Computed values

CeGaO₆Sb in No. 149 / r²SCAN / net magnetization 0.00 μB/atom
CsNbOBr4 in C2 / HSEsol / net magnetization 0.00 μB/atom
ilmenite cadmium metatitanate in No. 148 / HSE06+D3 / net magnetization 0.00 μB/atom
OTa₆ in No. 12 / r²SCAN / net magnetization 0.00 μB/atom
one-third collapsed orthorhombic Ni₂P₂Sr / r²SCAN / net magnetization 0.00 μB/atom
spinel MgS₄Yb₂ / r²SCAN (remark: the magnetic order is undecided) / net magnetization 0.00 μB/atom
BaBi₂Ga in No. 15 / r2SCAN+rVV10 / net magnetization 0.00 μB/atom
ordered CdTe₀.₅S₀.₅ in No. 160 / HSE06+D3 / net magnetization 0.00 μB/atom